- zinc blende GaAs in F-43m, No. 216, platinum-for-gallium substitution (Pt_Ga), charge +1, spin 1, about Cs symmetry, nucleus: Pt with 4 As at 2.42 to 2.44 Å, part of the defect and with the most spin: HSE (remark: transition-metal guests' couplings missed their lab check; the ground state is unsure; sensitive to the k-mesh; the orbital term is left out, and may be large) b(¹⁹⁵Pt) (A_∥ = a_iso + 2b) -100 MHz